First-principles data

formula  space group  theory  result
VNiIr  Cm  DFT (r2SCAN)  mean Bader basin volume (V) 9.0 Å³; mean Bader basin volume (Ni) 11.1 Å³; mean Bader basin volume (Ir) 17.7 Å³
C24H20CdN10O6  P-1  r²SCAN+rVV10  mean Bader basin volume (Cd) 14.6 Å³; mean Bader basin volume (C) 9.7 Å³; mean Bader basin volume (O) 16.4 Å³; mean Bader basin volume (N) 15.4 Å³; mean Bader basin volume (H) 4.5 Å³
Rb3CeSc2S6  C2/m  r²SCAN+rVV10  mean Bader basin volume (Rb) 26.8 Å³; mean Bader basin volume (Ce) 20.1 Å³; mean Bader basin volume (Sc) 10.5 Å³; mean Bader basin volume (S) 31.5 Å³
Hf3Zn  Pm-3m  DFT (r2SCAN)  mean Bader basin volume (Hf) 19.4 Å³; mean Bader basin volume (Zn) 20.8 Å³
Zr2MnIr3Si4  P-4m2  DFT (r2SCAN)  mean Bader basin volume (Zr) 14.0 Å³; mean Bader basin volume (Mn) 11.3 Å³; mean Bader basin volume (Ir) 24.4 Å³; mean Bader basin volume (Si) 10.9 Å³
C26H34N2O4S4  P-1  r²SCAN+rVV10  mean Bader basin volume (C) 9.2 Å³; mean Bader basin volume (H) 6.4 Å³; mean Bader basin volume (O) 15.9 Å³; mean Bader basin volume (N) 12.1 Å³; mean Bader basin volume (S) 22.2 Å³
MgFeF4  C2/c  r²SCAN+U  mean Bader basin volume (Mg) 4.6 Å³; mean Bader basin volume (Fe) 9.9 Å³; mean Bader basin volume (F) 13.2 Å³
Y3InGa  Fmm2  DFT (r2SCAN)  mean Bader basin volume (Y) 19.0 Å³; mean Bader basin volume (In) 41.0 Å³; mean Bader basin volume (Ga) 36.4 Å³
Mg14NiCrO16  P4/mmm  r²SCAN+U  mean Bader basin volume (Mg) 4.5 Å³; mean Bader basin volume (Ni) 9.2 Å³; mean Bader basin volume (Cr) 8.6 Å³; mean Bader basin volume (O) 13.7 Å³
Cs3NaTh2S6  C2/m  r²SCAN+rVV10  mean Bader basin volume (Cs) 36.8 Å³; mean Bader basin volume (Na) 10.1 Å³; mean Bader basin volume (Th) 21.2 Å³; mean Bader basin volume (S) 34.9 Å³
PdZn3  I4/mmm  DFT (r2SCAN)  mean Bader basin volume (Pd) 17.6 Å³; mean Bader basin volume (Zn) 12.6 Å³
Hf2AlSi  Amm2  DFT (r2SCAN)  mean Bader basin volume (Hf) 16.2 Å³; mean Bader basin volume (Al) 14.9 Å³; mean Bader basin volume (Si) 24.6 Å³